HgS3Zn2 in P21, (110) surface, 7.6 Å thick
functional: LDA
E_vac − E_CBM: 4.34 eV

As4Ga4InSb in Imm2, (100) surface, 8.3 Å thick
functional: PBEsol
E_vac − E_CBM: 4.06 eV

ScBiO3 in P21/c, (001) surface, 11.3 Å film
functional: HSEsol+SOC
E_vac − E_CBM: 2.38 eV

GeHfN2O in Cc, (010) surface, 6.2 Å thick
functional: HSE06
remark: doubtful: the cells may differ in a second way, such as a distortion that only some of them made, so their differences needn't come from the stated change
E_vac − E_CBM: 3.14 eV

AgBa2O6Sb in I4/m, (100) surface, 11.2 Å thick
functional: PBEsol
E_vac − E_CBM: 5.40 eV

Br5Cs2ITi in I4mm, (100) surface, 15.3 Å thick
functional: vdW-DF3-opt2
E_vac − E_CBM: 4.89 eV

AlB3N4 in R3m, (11-20) surface, 4.0 Å film
functional: WC
E_vac − E_CBM: 4.66 eV

Sc2Se in Pnma, (100) surface, 3.6 Å thick
functional: HSE06
remark: doubtful
E_vac − E_CBM: 3.24 eV

MgBeSe2 in P3m1, (11-20) surface, 7.8 Å film
functional: PBEsol
E_vac − E_CBM: 2.99 eV

MgO3Zn2 in P-3m1, (10-10) surface, 10.4 Å thick
functional: r2SCAN+D3(BJ)-ATM
E_vac − E_CBM: 5.05 eV

Cl3LiZn, neutral chlorine vacancy (2-fold site) in a sheet, 40-atom supercell
functional: HISS
remark: doubtful
E_vac − E_CBM: 4.60 eV

wolframite InO4Ta, (001) surface, 5.2 Å thick
functional: LDA
E_vac − E_CBM: 4.55 eV